Calculated properties

Q: What does DFT-r2SCAN give for the (100) face of yttrium boride (YB12) [Fm-3m, no. 225]?
A: The surface energy is 2.72 J/m2.